Calculated properties

Task: estimate the r²SCAN result for interstitial Cr in β-MoSi2 (space group P6222) (remark: this charge state isn't settled).
Answer: closest chromium–silicon distance, charge state 0 2.07 angstrom and closest chromium–silicon distance, charge state -2 2.09 angstrom

Task: estimate the HSE06 result for Crᵢ in zinc-blende GeSi.
Answer: closest chromium–silicon distance, charge state +1 2.49 angstrom and closest chromium–silicon distance, charge state 0 2.43 angstrom

Task: estimate the HSE06 result for Cr_Si in Si (remark: this charge state isn't settled).
Answer: closest chromium–silicon distance, charge state +1 2.48 angstrom, Cr off-site displacement, q = +1 0.27 angstrom, closest chromium–silicon distance, charge state 0 2.42 angstrom, Cr off-site displacement, q = 0 0.14 angstrom, closest chromium–silicon distance, charge state -1 2.40 angstrom and Cr off-site displacement, q = -1 0.09 angstrom

Q: What does HSE06 give for Crᵢ in FeSi-type RuSi (remark: this charge state isn't settled)?
A: The closest chromium–silicon distance, charge state +3 is 2.17 angstrom and the closest chromium–silicon distance, charge state +2 is 2.12 angstrom.